formula  space group  case  method  remark  result  experiment
ZrS2  R-3m  -  vdW-DF3-opt1  -  theoretical band-gap energy 0.60 eV  ZrS2 (P-3m1): band gap 1.82 eV
SrYAgSSe2  Cmcm  (110) surface, 11.8 Å film  HSE03  -  ionization energy 5.41 eV  -
ordered Ta0.4375Nb0.5625  Pm-3m, no. 221  neutral Ta vacancy (site 1 of 3), 32-atom supercell, Nb-rich conditions  DFT-PBEsol  -  defect formation energy 2.65 eV  -
MnGe2 (manganese germanide)  I4/mcm, no. 140  Co substituting for Mn, 1/8 substitution  MACE-MPA-0 (machine-learned potential)  -  substitution energy -0.21 eV  -
ScIn2AlN4  I-4  -  DFT-PBEsol  -  lowest ω_opt(Γ) (< 0 if imaginary) 136.9 cm-1  -
NbMoS3Se  Pm  sheet, 2 layers  rVV10  doubtful  work function Φ 5.93 eV  -
ordered Ta0.375Nb0.625Co  Cm, no. 8  -  DFT (LDA)  doubtful: it includes the strain energy of another functional's geometry  enthalpy of formation -0.22 eV/atom  -
ZrTaC2 (zirconium tantalum carbide)  P4/nmm, no. 129  (101) face, 9.1 Å thick  r2SCAN+SOC  -  density of states N(E) averaged over approximately EF ± 0.2 eV 0.234 states/eV per atom  -
(101)-oriented Co5BSi2 surface  I4/mcm, no. 140  9.6 Å thick  DFT-PBEsol  -  density of states N(E) averaged over approximately EF ± 0.2 eV 1.000 states/eV per atom; spin polarization near EF -47.65 %; maximum local spin moment 1.014 μ_B  -
Ca2CdO3 (calcium cadmium oxide)  Immm, no. 71  -  DFT-PBEsol  -  enthalpy of formation -2.40 eV/atom  -
Mg2CdZnSe4 (magnesium cadmium zinc selenide)  Cm, no. 8  (010) face, 10.4 Å thick  hybrid DFT (HSE06)  -  theoretical band-gap energy 3.06 eV  -
InGa3As2Sb2  Pmm2, no. 25  neutral native In interstitial, 32-atom supercell, elemental reference states  DFT (LDA)  doubtful: it includes the strain energy of another functional's geometry  defect formation energy 2.07 eV  -
SnS2 (tin sulfide)  Fd-3m, no. 227  Mo substituting for Sn, 1/16 substitution  PBEsol+SOC  -  total spin moment per cell 1.998 μ_B; maximum local spin moment 1.363 μ_B; highest atom-resolved orbital moment mL in absolute value 0.029 μ_B  -
intermetallic RuCo2NiAl4  P4/mmm, no. 123  Pd substituting for Ru, 1/4 substitution  DFT (r2SCAN)  -  cell length a 5.754 Å; unit cell dimension c 2.896 Å; mean dopant-site bond length (CN = 8) 2.559 Å; ΔV_atom/V_atom 0.094 %  -
TbB6 (terbium boride)  Pm-3m, no. 221  -  PBEsol+U  doubtful: the cells may be in different spin or electronic states, so their differences needn't come from the stated change  density of states N(E) averaged over approximately EF ± 0.4 eV 0.621 states/eV per atom; spin polarization near EF -83.14 %; maximum local spin moment 5.672 μ_B  -
intermetallic TiMnPtAl  F-43m, no. 216  -  PBEsol+SOC  doubtful: the gap is so narrow that the bands may be inverted  electron band mass 0.80 m_0  -
Sn2Si6C7Ge  Cm  neutral C vacancy (site 4 of 7), 32-atom cell  DFT (r2SCAN)  -  average outward relaxation of the first-neighbor shell around the defect -0.216 Å; maximum atomic displacement in the host lattice 1.481 Å  -
Ba2CaAu  R3m  (11-20) surface, 6.7 Å film  DFT (r2SCAN)  -  theoretical band-gap energy 0.00 eV  -
ordered Sr0.5Ca0.5Te2  P4/nbm, no. 125  neutral Ca vacancy, 24-atom supercell, elemental reference states  AM05  doubtful: it includes the strain energy of another functional's geometry  defect formation energy 3.86 eV  -
CsKNa10As4 (cesium potassium sodium arsenide)  C2/m, no. 12  -  PBEsol+D3(BJ)  doubtful: it includes the strain energy of another functional's geometry  enthalpy of formation -0.39 eV/atom  -
CdSnO3 (cadmium tin oxide)  Pnma, no. 62  Tl substituting for Cd, 1/8 substitution  DFT (r2SCAN)  -  cell length a 5.620 Å; lattice parameter b 7.938 Å; unit cell dimension c 5.501 Å; mean dopant-site bond length (CN = 8) 2.560 Å; ΔV_atom/V_atom 1.245 %  -
ordered Hg0.5Zn0.5Se  P-4m2, no. 115  Cl substituting for Se, 1/16 substitution  N12  -  theoretical ε(lowest unoccupied) − ε(highest occupied) 0.000 eV  -
RuCo2Ni2Al5  Amm2  (010) surface, 6.0 Å film  hybrid DFT (HSE06)  -  net spin moment 0.32 Bohr magnetons per atom  -
CsNaCdO2  C2/c  -  GW (G0W0 from r2SCAN)  -  theoretical band-gap energy 3.00 eV  -
Rb2LiLuCl6 (rubidium lithium lutetium chloride)  Fm-3m, no. 225  neutral Li vacancy, 40 atoms per supercell  DFT-PBEsol  -  average outward relaxation of the first-neighbor shell around the defect 0.024 Å; maximum atomic displacement in the host lattice 0.444 Å  -
(100)-oriented intermetallic MoIr5 surface  C2/m, no. 12  12.2 Å thick  DFT-PBEsol  -  surface energy per unit area 3.35 J/m^2  -
SrHOCl  P63mc  (11-20) surface, 10.3 Å film  DFT (r2SCAN)  -  EA 1.11 eV  -
Ca2ZnO3 (calcium zinc oxide)  Immm, no. 71  (100) face, 9.7 Å thick  DFT-PBEsol  -  surface energy per unit area 1.44 J/m^2  -
(11-20)-oriented Hf2Ta2CN3 surface  P-3m1, no. 164  6.1 Å thick  DFT (r2SCAN)  -  work function Φ 4.24 eV  -
Cu2Al2STe3  C2, no. 5  -  MACE-MPA-0 (machine-learned potential)  -  incompressibility 54 GPa  -
TiAg2  P6/mmm  -  optB86b-vdW  -  density of states N(E) averaged over approximately EF ± 0.2 eV 0.881 states/eV per atom; mean Fermi speed 3.681 10⁵ m/s  -
K2AgCoH6 (potassium silver cobalt hydride)  P-3m1, no. 164  (11-20) face, 11.2 Å thick  optB88-vdW  -  EA 2.22 eV  -